Calculated properties

[HSE06 hybrid DFT] NaBa3SbO6 [R-3c, No. 167]: calculated min. direct gap = 4.83 eV, calculated fundamental gap including spin–orbit effects = 4.69 eV, calculated direct gap Eg,dir with spin-orbit coupling included = 4.82 eV
[r²SCAN+rVV10] C2H6ClN5O4 [P-1, No. 2]: ΔHf = -0.2 eV atom⁻¹
[r²SCAN+U+rVV10] Rb2CoBr4 [Pnma, No. 62]: net spin moment = 0.0 Bohr magnetons per atom
[r2SCAN meta-GGA] NbAsO4 [Pna2_1, No. 33]: hole eff. mass (a direction) = 2.3 m0, hole effective mass along the b axis = 5.8 m0, hole effective mass along the c axis = 11 m0
[r²SCAN+rVV10] YBi3S6 [P2_1/m, No. 11]: minimum Bi–S interatomic distance = 2.63 Å, minimum Y–S interatomic distance = 2.81 Å
[r²SCAN+U] BiFe6O2(PO4)6 [Pm, No. 6]: average QTAIM charge of Bi = 2.14 e, average QTAIM charge of Fe = 2.02 e, average QTAIM charge of P = 3.89 e, average QTAIM charge of O = -1.44 e
[r2SCAN meta-GGA] C16H26Cl2N4O4Pt [P-1]: r²SCAN energy gap without spin-orbit interaction = 1.93 eV
[r2SCAN meta-GGA] Sr3InN3 [P6_3/m, No. 176]: electron density-of-states effective mass = 0.23 m0, NC (300 K) = 2.7e+18 per cm³, splitting between the lowest and second-lowest conduction bands = 1.28 eV, effective mass of a hole (m*h) = 1.4 m0, hole DOS effective mass = 4.9 m0, effective density of states at the valence band edge at 300 K = 2.7e+20 per cm³
[r²SCAN+rVV10] C16H14Ag2CuN6 [C2/c, No. 15]: ⟨V_Bader⟩(Cu) = 10.3 Å^3, ⟨V_Bader⟩(Ag) = 24.4 Å^3, ⟨V_Bader⟩(C) = 11.1 Å^3, ⟨V_Bader⟩(N) = 17.2 Å^3, ⟨V_Bader⟩(H) = 6.5 Å^3
[r2SCAN meta-GGA] ZrPd5Al4 [P4/mmm, No. 123]: Js = 0.010 T, spin polarization at EF = -5 %
[HSE06 hybrid DFT] CsDy(SeO4)2 [P-3, No. 147] (remark: 4f levels left out): calculated bandgap energy = 6.2 eV
[r²SCAN+rVV10] RbNpSnTe3 [P2_1/m, No. 11]: fully spin-polarised energy range at the top of the valence band = 0.56 eV, CBM offset between the two spin channels = 0.01 eV